With r²SCAN, we obtain for rubidium hydroxide (RbOH) (#36) a volume of 15.7 Å³ per atom.

With r2SCAN+U, we obtain for Hf3WMo(PO4)6 (R3) a volume of 13.9 Å³ per atom.

Calculations on WSi$_2$O$_6$ (#15) with r2SCAN+U yield a volume of 12.3 Å³ per atom.

With r2SCANh, we obtain for Bi2CdGeO6 (Pc) a volume of 15.0 Å³ per atom.

With r2SCAN+rVV10, we obtain for Bi$_3$AsSe$_3$ (#11) a volume of 29.6 Å³ per atom.

With r²SCAN, we obtain for Cs8LiZn10AsS16 (P1) a volume of 26.3 Å³ per atom.

Calculations on AgCu2VTe4 (P-42m) with r²SCAN yield a volume of 27.9 Å³ per atom.

Calculations on CaAsOF$_5$ (#1) with r²SCAN yield a volume of 13.5 Å³ per atom.

Calculations on Mn$_5$Fe$_2$Co$_{12}$ (#146) with r²SCAN yield a volume of 11.6 Å³ per atom.

With r²SCAN, we obtain for ThU$_3$C$_4$ (#65) a volume of 16.4 Å³ per atom.

Calculations on ordered Zn$_2$Ga$_{0.5}$Al$_{0.5}$AsSe$_2$ (#3) with r²SCAN yield a volume of 22.9 Å³ per atom.

Calculations on Mg$_2$Hf$_2$C (#164) with r²SCAN yield a volume of 19.1 Å³ per atom.